crystal	system	functional	remark	result
amorphous InGaZnO$_{4}$ cooled from the melt at 270 K/ps	Zn atom (neighbours O at 1.88, 1.90 and 1.95 Å; nearest metal Zn at 3.07 Å; 2.02 Å from the defect) at an O vacancy (charge +1; the missing O was bonded to 1 Ga and 2 Zn; nearest metals Ga at 1.6 Å, Zn at 2.0 Å, Zn at 2.4 Å, Ga at 2.7 Å and Ga at 2.7 Å)	HSE06 on r2SCAN geometries	a learned potential made the glass; this form is never the stable one in HSE06	s-projected atomic spin population (PAW sphere) 0.003 electrons; p spin population ρ$_{p}$ inside the atom's PAW sphere 0.012 electrons; d-orbital spin population in the atom's PAW sphere 0.011 electrons
amorphous Ga-Zn oxide (Ga:Zn = 1:5)	Ga atom (neighbours O at 1.86, 1.86 and 1.87 Å; nearest metal Zn at 2.96 Å; 1.63 Å from the defect) with the most spin in its sphere at an O vacancy (charge +1; the missing O was bonded to 2 Ga and 1 Zn; nearest metals Ga at 1.6 Å, Zn at 2.0 Å, Ga at 2.9 Å, Zn at 3.0 Å and Ga at 3.4 Å)	HSE06 on r2SCAN geometries	a learned potential made the glass; this form is never the stable one in HSE06	s-projected atomic spin population (PAW sphere) 0.105 electrons; p spin population ρ$_{p}$ inside the atom's PAW sphere 0.109 electrons; d-orbital spin population in the atom's PAW sphere 0.010 electrons
amorphous In-Ga-Zn oxide (In:Ga:Zn = 1:1:2)	O atom (neighbours Zn at 1.95 Å (which has 3 O), Zn at 1.98 Å (3 O), In at 2.18 Å (6 O), In at 2.23 Å (5 O); 2.84 Å from the defect) at an O vacancy (charge +1; the missing O was bonded to 1 In, 1 Ga and 2 Zn; nearest metals Zn at 1.9 Å, Zn at 1.9 Å, In at 2.2 Å, Ga at 2.9 Å and Ga at 3.6 Å)	LAK on r2SCAN geometries	a learned potential made the glass; it may ionize in a larger cell; this form is never the stable one in HSE06	s-projected atomic spin population (PAW sphere) 0.007 electrons; p spin population ρ$_{p}$ inside the atom's PAW sphere 0.052 electrons
a-InGaZnO (In:Ga:Zn = 1:3:2)	O atom (neighbours Ga at 1.93 Å (which has 5 O), Ga at 1.93 Å (5 O), In at 2.09 Å (5 O); 3.69 Å from the defect) at an O vacancy (charge +1; the missing O was bonded to 1 In, 1 Ga and 1 Zn; nearest metals In at 2.3 Å, Zn at 2.3 Å, Ga at 2.6 Å, Zn at 3.2 Å and Ga at 3.6 Å)	DFT (r2SCAN)	a learned potential made the glass; it may ionize in a larger cell; this form is never the stable one in HSE06	s-projected atomic spin population (PAW sphere) 0.006 electrons; p spin population ρ$_{p}$ inside the atom's PAW sphere 0.061 electrons
a-InGaZnO (In:Ga:Zn = 1:4:1)	Ga atom (neighbours O at 1.84, 1.85, 1.89 and 1.95 Å; nearest metal Zn at 3.09 Å; 2.03 Å from the defect) at an O vacancy (charge +1; the missing O was bonded to 3 Ga; nearest metals Ga at 1.8 Å, Ga at 2.0 Å, Ga at 2.2 Å, Ga at 3.1 Å and Zn at 3.1 Å)	HSE06 on r2SCAN geometries	a learned potential made the glass; it may ionize in a larger cell; this form is never the stable one in HSE06	s-projected atomic spin population (PAW sphere) 0.008 electrons; p spin population ρ$_{p}$ inside the atom's PAW sphere 0.005 electrons; d-orbital spin population in the atom's PAW sphere 0.003 electrons
a-InGaZnO (In:Ga:Zn = 3:1:1)	O atom (neighbours Ga at 1.90 Å (which has 4 O), In at 2.27 Å (6 O), In at 2.37 Å (4 O), In at 2.40 Å (5 O); 3.03 Å from the defect) at an O vacancy (charge +1; the missing O was bonded to 3 In and 1 Ga; nearest metals In at 1.9 Å, Ga at 2.0 Å, In at 2.7 Å, In at 2.7 Å and In at 3.6 Å)	LAK on r2SCAN geometries	a learned potential made the glass; this form is never the stable one in HSE06	s-projected atomic spin population (PAW sphere) 0.006 electrons; p spin population ρ$_{p}$ inside the atom's PAW sphere 0.060 electrons
amorphous indium gallium oxide with an atomic In:Ga ratio of 1:5	In atom (neighbours O at 2.06, 2.08, 2.09, 2.12 and 2.17 Å; nearest metal Ga at 3.13 Å; 4.52 Å from the defect) at an O vacancy (charge +1; the missing O was bonded to 3 Ga; nearest metals Ga at 1.7 Å, Ga at 2.7 Å, Ga at 2.7 Å, Ga at 3.2 Å and Ga at 3.3 Å)	HSE06 on r2SCAN geometries	a learned potential made the glass; this form is never the stable one in HSE06	s-projected atomic spin population (PAW sphere) 0.008 electrons; p spin population ρ$_{p}$ inside the atom's PAW sphere 0.004 electrons; d-orbital spin population in the atom's PAW sphere 0.001 electrons
amorphous indium gallium oxide with an atomic In:Ga ratio of 1:1	In atom (neighbours O at 2.13, 2.19, 2.22, 2.23, 2.23 and 2.29 Å; nearest metal Ga at 3.09 Å; 4.83 Å from the defect) at an O vacancy (charge +1; the missing O was bonded to 1 In and 2 Ga; nearest metals Ga at 1.7 Å, Ga at 1.7 Å, In at 2.6 Å, In at 3.6 Å and In at 3.9 Å)	DFT (r2SCAN)	a learned potential made the glass; this form is never the stable one in HSE06	s-projected atomic spin population (PAW sphere) 0.002 electrons; p spin population ρ$_{p}$ inside the atom's PAW sphere 0.001 electrons; d-orbital spin population in the atom's PAW sphere 0.001 electrons
a-Ga$_{2}$O$_{3}$	O atom (neighbours Ga at 1.89 Å (which has 4 O), Ga at 1.89 Å (4 O), Ga at 1.90 Å (3 O); 5.6 Å from the defect) at an O vacancy holding one H (charge 0; as H on metal; the missing O was bonded to 3 Ga; nearest metals Ga at 1.7 Å, Ga at 1.8 Å, Ga at 2.4 Å, Ga at 3.0 Å and Ga at 3.2 Å)	LAK on r2SCAN geometries	a learned potential made the glass; this form is never the stable one in HSE06	s-projected atomic spin population (PAW sphere) 0.012 electrons; p spin population ρ$_{p}$ inside the atom's PAW sphere 0.113 electrons
amorphous indium zinc oxide with an atomic In:Zn ratio of 1:2	In atom (neighbours O at 2.05, 2.13, 2.16, 2.19 and 2.22 Å; nearest metal Zn at 3.05 Å; 3.3 Å from the defect) at interstitial H (charge 0; as H on metal; nearest metals Zn at 1.7 Å, In at 2.2 Å, Zn at 2.3 Å, Zn at 2.7 Å and In at 3.2 Å)	DFT (r2SCAN)	a learned potential made the glass; the structure isn't a minimum in HSE06; this form is never the stable one in HSE06	s-projected atomic spin population (PAW sphere) -0.001 electrons; p spin population ρ$_{p}$ inside the atom's PAW sphere -0.002 electrons; d-orbital spin population in the atom's PAW sphere 0.000 electrons
a-InGaZnO (In:Ga:Zn = 3:2:1)	Ga atom (neighbours O at 1.80, 1.85 and 1.88 Å; nearest metal Ga at 2.73 Å; 1.9 Å from the defect) at an O vacancy (charge +1; the missing O was bonded to 2 In and 2 Ga; nearest metals Ga at 1.8 Å, Ga at 1.9 Å, In at 2.2 Å, In at 2.4 Å and Ga at 3.5 Å)	LAK on r2SCAN geometries	a learned potential made the glass; this form is never the stable one in HSE06	s-projected atomic spin population (PAW sphere) 0.025 electrons; p spin population ρ$_{p}$ inside the atom's PAW sphere 0.061 electrons; d-orbital spin population in the atom's PAW sphere 0.023 electrons
amorphous gallium zinc oxide with an atomic Ga:Zn ratio of 5:1	O atom (neighbours Ga at 1.84 Å (which has 3 O), Ga at 1.85 Å (4 O), Zn at 2.05 Å (5 O); 3.24 Å from the defect) at an O vacancy (charge +1; the missing O was bonded to 2 Ga and 1 Zn; nearest metals Ga at 1.8 Å, Zn at 2.0 Å, Ga at 2.7 Å, Ga at 3.2 Å and Ga at 3.7 Å)	LAK on r2SCAN geometries	a learned potential made the glass; this form is never the stable one in HSE06	s-projected atomic spin population (PAW sphere) 0.004 electrons; p spin population ρ$_{p}$ inside the atom's PAW sphere 0.045 electrons